Al at the (21-31) twin boundary in hcp Ru, site of lowest segregation energy, one solute atom per 0.93 nm²; r2SCAN; smallest Al-Ru spacing around the Al solute: 2.43 Å; Bader charge of the Al solute: 2.00 e; Voronoi volume of the Al solute: 14.1 Å^3